SnPdSe$_{3}$ (C2/m, #12); r²SCAN+rVV10 shifted to the HSE06 gap; computed onset above band gap: 0.40 eV; onset of direct absorption at 10 per μm: 2.34 eV; direct absorption at 589 nm: 3.0 per μm; efficiency of an ideal solar cell 0.5 μm thick by direct absorption: 19.3 %
MgCsI$_{3}$ (P6$_{3}$/mmc, #194); HSE06; computed least direct gap: 4.18 eV; computed band gap with spin-orbit coupling: 3.94 eV; computed least direct gap with spin-orbit coupling: 3.97 eV; vs measured: band gap = 4.8 eV (CsNiCl3 type, approximate value)